RPBE predicts that O_i at the asymmetric 70° GB (10 -6 -4 1)/(8 -6 -2 -9), hcp Ru (137 sites prescreened with a machine-learned potential, this one at rank 71 from the most stable, 0.99 solute atoms per square nanometre) (remark: not checked against measurements) has an energy of segregation from the most favorable bulk Ru site (negative for exothermic segregation) of -0.99 eV.